DFT results

Q: What does DFT-r2SCAN give for NaMo3Se3 (sodium molybdenum selenide) in #176?
A: The states at the Fermi level per eV per atom of its element (Mo 4d) is 0.021 and the states at the Fermi level per eV per atom of its element (Se 4p) is 0.004.